| Compound | Space group | Method | Remark | Result |
|---|---|---|---|---|
| Cu2Se | Pn-3m, no. 224 | r²SCAN | - | C11 55.73 GPa; C12 58.66 GPa; C44 0.53 GPa; Voigt–Reuss–Hill shear modulus 0.67 GPa; Hill-averaged Young's modulus 2.01 GPa |
| V2PdLi | P4/mmm, no. 123 | HSEsol | doubtful: the cell is unstable against strain in DFT | C11 126.1 GPa; C12 216.5 GPa; C13 105.4 GPa; C33 247.1 GPa; C44 67.03 GPa |
| Au3Sn | Fm-3m, no. 225 | MACE-MPA-0 (machine-learned potential) | - | C11 81.01 GPa; C12 96.79 GPa; C44 14.72 GPa |
| HgBiAsSe | R3m, no. 160 | PET-OMAD-S (machine-learned potential) | - | C11 47.57 GPa; C12 30.03 GPa; C13 25.33 GPa; C33 59.16 GPa; C44 -13.02 GPa |
| Ni2Mn | P-3m1 | MACE-MPA-0 (machine-learned potential) | not the ground state | C11 282.1 GPa; C12 137.7 GPa; C13 65.69 GPa; C33 262.6 GPa; C44 41.14 GPa |
| Co2NiGe3 | P4/mmm | PET-OMat-S (machine-learned potential) | - | C11 169.2 GPa; C12 112.4 GPa; C13 124.5 GPa; C33 153.2 GPa; C44 -0.83 GPa |
| Pt3Ga2 | P-3m1 | PET-MAD-S 1.6 (machine-learned potential) | doubtful: this method may have relaxed the cell to another structure than the given one | C11 199.6 GPa; C12 140.6 GPa; C13 116.0 GPa; C33 245.9 GPa; C44 -13.79 GPa |
| Ti4Fe | I4/m, no. 87 | SevenNet-0 (machine-learned potential) | - | C11 99.13 GPa; C12 79.94 GPa; C13 85.28 GPa; C33 155.3 GPa; C44 26.38 GPa |